Calculated properties

* zinc-blende SZn (space group F-43m, #216), P_S defect, total magnetization (μB): 0 for q = +1, 1 for q = 0: HISS + one-dimensional multiphonon theory with HSE06 coupling (remark: a lower electronic state was found; one vibration describes it poorly; such values missed their lab check badly, and real capture can be far faster) hole capture cross-section σp at 300 K via direct multiphonon emission, defect charge q = 0 before capture 1.9e-16 cm²
* InGaZnO4 in a low-density amorphous state at 4.75 g/cm³, Zn atom (neighbours O at 1.86, 1.93, 2.05 and 2.08 Å; nearest metal In at 2.84 Å; 2.71 Å from the defect) at an O vacancy (charge +2; the missing O was bonded to 2 Ga and 2 Zn; nearest metals Ga at 1.7 Å, Zn at 2.1 Å, Ga at 2.5 Å, Zn at 2.7 Å and Ga at 3.1 Å): HSE06 ΔSCF on r2SCAN geometries (remark: not checked against measurements; a learned potential made the glass; includes a lasting rearrangement of the glass; without the cell's charged background, about 0.2 eV higher per unit of positive charge) Zn 2p core-level shift (CLS) from the mean Zn binding energy in the pristine film 0.27 eV
* amorphous Ga2O3, O atom (bonded to 3 Ga; 2.23 Å from the defect) at interstitial H (charge -1; as H on metal; nearest metals Ga at 1.5 Å, Ga at 2.6 Å, Ga at 2.6 Å, Ga at 2.7 Å and Ga at 3.4 Å): HSE06 on r2SCAN geometries (remark: such values missed their lab check; a learned potential made the glass; usually not the lowest form at this charge) ¹⁷O quadrupolar coupling constant C_Q 5.06 MHz
* amorphous 1:4:1 indium-gallium-zinc oxide, O atom (neighbours Ga at 1.90 Å (which has 4 O), Ga at 1.92 Å (4 O), In at 2.08 Å (4 O); 2.44 Å from the defect) at an O vacancy (charge 0; the missing O was bonded to 3 Ga; nearest metals Ga at 1.4 Å, Ga at 1.7 Å, Ga at 2.0 Å, Ga at 3.3 Å and Ga at 3.7 Å): LAK on r2SCAN geometries (remark: such values missed their lab check; a learned potential made the glass; includes a lasting rearrangement of the glass) ¹⁷O quadrupolar coupling constant C_Q 6.02 MHz, asymmetry parameter η of the electric field gradient tensor 0.39
* amorphous InGaO_x (In/Ga = 1/5), O atom (bonded to 1 In and 2 Ga; 3.13 Å from the defect) at interstitial H (charge +1; as a hydroxyl; nearest metals Ga at 2.5 Å, Ga at 2.6 Å, In at 2.8 Å, Ga at 2.8 Å and Ga at 2.8 Å): HSE06 on r2SCAN geometries (remark: such values missed their lab check; a learned potential made the glass; includes a lasting rearrangement of the glass) ¹⁷O quadrupolar coupling constant C_Q 5.57 MHz
* gaseous P(NH2)(NHtBu)2, name: aminobis(tert-butylamino)phosphine: binary-encounter-Bethe (BEB) theory on G0W0 levels//ωB97X-D3(BJ) (remark: not checked against measurements) 10 eV total electron ionisation (EI) cross-section 0.710 Å², 12 eV total electron ionisation (EI) cross-section 1.81 Å², 15 eV total electron ionisation (EI) cross-section 5.38 Å², 20 eV total electron ionisation (EI) cross-section 13.3 Å², 30 eV total electron ionisation (EI) cross-section 24.7 Å², 50 eV total electron ionisation (EI) cross-section 33.9 Å²
* vacuum-separated ZrO2 (010) slab containing 6 cation planes and constructed from the non-centrosymmetric orthorhombic structure (space group Pca2_1), polar c direction, nothing adsorbed, each 54 Å² 2×1 cell with 1 O vacancy and 2 Al in place of Zr, Al in the top cation plane: r2SCAN+rVV10 (remark: not checked against measurements; the k-mesh can miss a band edge) dopant-side surface ionization potential 7.45 eV, IE (face away from the dopants) 8.01 eV, E_vac − E_CBM at the surface near the dopants 3.41 eV, depth of the conduction band minimum below the vacuum level of the far face 3.97 eV, computed Eg (counting any surface states) 4.0 eV
* amorphous GaZnO_x (Ga/Zn = 1/1), O atom (bonded to 4 Zn; 1.65 Å from the defect) at interstitial H (charge +1; as a hydroxyl; nearest metals Ga at 2.4 Å, Zn at 2.6 Å, Zn at 2.6 Å, Ga at 2.6 Å and Zn at 2.7 Å): r²SCAN (remark: such values missed their lab check; a learned potential made the glass) ¹⁷O quadrupolar coupling constant C_Q 2.43 MHz, asymmetry parameter η of the electric field gradient tensor 0.85
* ligand-exchange reaction NbBr5 + Al(N(CH3)2)3 → Nb(N(CH3)2)Br4 + Al(N(CH3)2)2Br in the gas phase: PBE0-D3(BJ)//ωB97X-D3(BJ) (remark: not checked against measurements) enthalpy of the singlet transition state for step 2 of 2 relative to the separated reactants at 298 K -104.7 kJ/mol
* AsGa, Ga_As–S_As complex, energetically preferred configuration in each charge state: HSE (0/-1) charge transition level above the VBM 0.51 eV, pressure dependence of the (0/-1) level above EV, d(ET − EV)/dP 4 meV/GPa, pressure coefficient of the (0/-1) transition level relative to the conduction band, as depth below the CBM 113 meV/GPa
* the reaction MoO2(acac)2* → MoO2(acac)* + acac* on Mo(110) precovered with 14.3 Zn per nm², 1.75 nm² cell, acac: acetylacetonate: rev-vdW-DF2 (remark: this method missed its lab check on clean surfaces' barriers; DFT didn't follow the whole path) barrier height from the adsorbed reactant to the transition state 1.07 eV, saddle-point energy with respect to the gaseous reactant -0.61 eV
* amorphous In-Zn oxide (In:Zn = 1:5), O atom (neighbours Zn at 1.95 Å (which has 4 O), Zn at 1.99 Å (4 O), Zn at 1.99 Å (4 O), Zn at 2.05 Å (5 O)), defect-free, quenched sample 5, 1 eV broadening, energy scale calibrated to ZnO's measured peak: r2SCAN with a full core hole (remark: such values missed their lab check; a learned potential made the glass) E_onset (O K-edge, σ = 0.25 Mb) 532.18 eV, centre of gravity of the oxygen K-edge X-ray absorption spectrum over 528–548 eV 538.90 eV, O K-edge XANES peak energy (peak 1 of 3) 534.5 eV, energy of the 2nd of 3 peaks in the O K-edge XANES 537.7 eV, O K-edge XANES peak position (peak 3 of 3) 542.4 eV